{"formula": "wurtzite AlN", "sg": "P63mc", "case": "Ti on Al's site next to Zn on Al's site, charge -1, spin 1/2, about Cs symmetry, nucleus: Al with 4 N at 1.84 to 1.90 Å, 3.12 Å from the atom with the most spin, mean of 2 alike", "xc": "DFT-HSE06", "²⁷Al C_Q [MHz]": 3.33, "quadrupolar asymmetry parameter η_Q": 0.78, "net spin within the atom's Voronoi cell [electrons]": 0.002, "PAW-sphere s spin population of the atom [electrons]": 0.001, "p contribution to the site's PAW-sphere spin magnetisation [electrons]": 0.001}
{"formula": "HfO2-covered Si(001)", "case": "Si atom (bonded to 1 H at 1.51 Å, 1 O at 1.67 Å and 2 Si at 2.34 to 2.37 Å; bonded to the added H; 0.5 Å into the Si from the interface) at an O vacancy with added 2 H (charge 0; at the interface) in a stack", "xc": "HSE06 ΔSCF", "remark": "atoms' shifts narrowly missed their lab check; one small model of the interface; the frozen core made Si's shifts 12% too large in test molecules", "E_B(Si 2p, with defect) − E_B(Si 2p, same atom without defect) [eV]": -0.61}
{"formula": "cubic Y2O3", "sg": "Ia-3", "case": "Sc on Y's site, in its lowest form at each charge", "xc": "DFT-HSE06", "remark": "not checked against measurements", "Ω_rel at q = 0 [Å3]": -7.8, "dE_f/dε for biaxial strain in the (001) plane, tension positive, q = 0 [meV/%]": 74, "lowest slope of formation energy vs. tensile strain among defect orientations, uniaxial stress along [110], charge 0 [meV/%]": 21, "rate of change of the formation energy with uniaxial-stress tensile strain along [110], q = 0, highest value over orientations [meV/%]": 38}
{"formula": "CH2OH adsorbed on Ru(10-15) precovered with 0.6 cymene per nm²", "case": "1.69 nm² cell, cymene: p-cymene", "xc": "optB88-vdW//rev-vdW-DF2", "remark": "the same calculation in rev-vdW-DF2 missed its lab check on clean surfaces; the search may have missed a lower arrangement of the layer; the clean surface's cell may differ in width", "coverage-induced change in adsorption energy from the clean surface (positive if weaker) [eV]": -0.02}
{"formula": "pristine InP(110)", "case": "surface In atom (bonded to 3 P, and to O of the adsorbate; 0.5 Å below the adsorbate-free surface's top heavy atom) beside intact adsorbed HCOOH, adsorbate coverage of 0.68 per nm²", "xc": "HSE06 ΔSCF on r2SCAN+rVV10 geometries", "remark": "its lab check passed, but had no case like this", "In 3d5/2 core-level shift with respect to the substrate line [eV]": 0.14}
{"formula": "clean TiN(100)", "case": "ordered monolayer of the alkyne C12H5F17 (R-C≡CH → RCC* + ½ H2, R = 1H,1H,2H,2H-perfluorodecyl), molecular coverage 3.74 nm⁻², 2 per periodic cell", "xc": "optB88-vdW on rev-vdW-DF2 geometries", "remark": "this kind of calculation missed its lab check; such changes were mostly too negative; noisy by about 0.05 eV", "overlayer-induced change in work function ΔW [eV]": 2.52}
{"formula": "interstitial O near the interface of amorphous ZrO2 on amorphous Al2O3", "case": "2.7 Å into the amorphous Al2O3 from interface 1, bonded to 1 Al + 1 O at charge +2, bonded to 2 Al + 1 Zr at charge -2, Fermi level at the VBM of amorphous ZrO2, against O2 molecules", "xc": "DFT-HSE06", "remark": "one site in one model; not converged with the cell's size; its depth differs with its charge; not checked against measurements", "E_form(q = -1) [eV]": 2.91}
{"formula": "hydroxylated monoclinic HfO2(-111), with 2.3 terminal OH, 2.3 bridging OH and 2.3 H2O per nm²", "case": "Sn atom (in C8H25N4Sn; bonded to 4 N, and to 2 O of the surface) of reacted Sn(NMe2)4 (turned into C8H25N4Sn (with H from the slab, on Hf and O)), coverage 0.76 per nm²", "xc": "r2SCAN on r2SCAN+rVV10 geometries", "remark": "other products may be lower", "Q_Bader of Sn (ground state) [e]": 2.29, "Bader charge of Sn with the core hole (hole charge included) [e]": 2.50, "number of electrons gained by the adsorbate on core-hole formation from Bader analysis, which overestimates the charge transfer": 0.23}